[r²SCAN+rVV10] Ca2ORa2Sb2 (I4/mmm): Sb 5s orbital occupancy per atom = 1.8, occupied Sb 5s band centre relative to the VBM = -8.00 eV, Sb 5p orbital occupancy per atom = 5.0, occupied Sb 5p band centre relative to the VBM = -1.18 eV, O 2p orbital occupancy per atom = 5.4, occupied O 2p band centre relative to the VBM = -3.01 eV
[r2SCAN] BaGeMg2Pt (I4mm): Ba 5p orbital occupancy per atom = 6.0, occupied Ba 5p band center relative to the Fermi level = -13.51 eV, Pt 5d orbital occupancy per atom = 9.5, occupied Pt 5d band center relative to the Fermi level = -2.93 eV, Ge 4s orbital occupancy per atom = 1.7, occupied Ge 4s band center relative to the Fermi level = -8.12 eV
[r2SCAN] AgCuSc2Sn2 (P3m1): Sn 5s orbital occupancy per atom = 1.5, occupied Sn 5s band center relative to the Fermi level = -8.15 eV, Sn 5p orbital occupancy per atom = 3.5, occupied Sn 5p band center relative to the Fermi level = -2.90 eV
[r2SCAN] Y2InSi (P21/m): Y 4d orbital occupancy per atom = 2.0, occupied Y 4d band center relative to the Fermi level = -1.75 eV, In 5s orbital occupancy per atom = 1.1, occupied In 5s band center relative to the Fermi level = -5.76 eV, In 5p orbital occupancy per atom = 2.4, occupied In 5p band center relative to the Fermi level = -2.14 eV
[r²SCAN+U] perovskite gadolinium chromite: Gd 5d orbital occupancy per atom = 1.2, occupied Gd 5d band centre relative to the VBM = -3.73 eV, Gd 4f orbital occupancy per atom = 7.1, occupied Gd 4f band centre relative to the VBM = -3.25 eV, Cr 3d orbital occupancy per atom = 4.1, occupied Cr 3d band centre relative to the VBM = -2.30 eV
[r²SCAN+rVV10] IrLa4PtSe2 (P2/m): La 5d orbital occupancy per atom = 2.0, occupied La 5d band center relative to the Fermi level = -2.90 eV, La 4f orbital occupancy per atom = 0.2, occupied La 4f band center relative to the Fermi level = -2.45 eV, Ir 5d orbital occupancy per atom = 8.1, occupied Ir 5d band center relative to the Fermi level = -2.52 eV
[r2SCAN] ScPdSn2 (I4/mmm): Sn 5p orbital occupancy per atom = 2.7, occupied Sn 5p band center relative to the Fermi level = -3.36 eV
[r²SCAN+rVV10] LaPuSe4Tl2 (P2/m): Tl 6s orbital occupancy per atom = 1.9, occupied Tl 6s band centre relative to the VBM = -4.63 eV, Tl 6p orbital occupancy per atom = 0.9, La 5d orbital occupancy per atom = 1.8, La 4f orbital occupancy per atom = 0.2, occupied La 4f band centre relative to the VBM = -1.63 eV
[r²SCAN+U] AsCu2O7V (Cm): As 4p orbital occupancy per atom = 1.1, occupied As 4p band centre relative to the VBM = -4.88 eV, O 2p orbital occupancy per atom = 5.0, occupied O 2p band centre relative to the VBM = -2.58 eV
[r2SCAN] Ru2ZrIn (P4/mmm): Ru 4d orbital occupancy per atom = 7.5, occupied Ru 4d band center relative to the Fermi level = -1.93 eV, Zr 4d orbital occupancy per atom = 2.8, occupied Zr 4d band center relative to the Fermi level = -2.60 eV, In 5s orbital occupancy per atom = 1.0, occupied In 5s band center relative to the Fermi level = -6.55 eV
[r²SCAN+U] CaFeNbO7Zr (Cc): O 2p orbital occupancy per atom = 5.0, occupied O 2p band centre relative to the VBM = -2.55 eV
[r2SCAN] AuHf6Sn (Pm-3): Hf 5d orbital occupancy per atom = 3.1, occupied Hf 5d band center relative to the Fermi level = -1.57 eV, Au 5d orbital occupancy per atom = 9.4, occupied Au 5d band center relative to the Fermi level = -5.20 eV, Sn 5s orbital occupancy per atom = 1.2, occupied Sn 5s band center relative to the Fermi level = -8.44 eV